tetragonal niobium nitride Nb4N3 (I4/mmm, #139), H_i diffusion, at the highest saddle for diffusion in three dimensions, H next to 1 N
functional: r2SCAN
H Bader charge: 0.26 e
H Bader volume: 1.7 Å3

single H atom inserted into amorphous Ru70Ta30, in one cell, at the highest saddle of the easiest endless path, with nearby atoms Ru 1.70, Ru 1.76, Ta 1.98 Å away
functional: r2SCAN
remark: a learned potential made the glass
q_Bader(H): -0.30 e
approximate partial volume of H: 3.1 Å3
maximum atomic displacement in the host (occurring for Ta): 0.35 angstrom

cubic cobalt disilicide (CoSi2) (Fm-3m, #225), interstitial H (H_i), another low site, H next to 2 Si and 2 Co, 1.33 Å from the nearest ideal Si site
functional: r2SCAN
H Bader charge: -0.63 e
H Bader volume: 4.4 Å3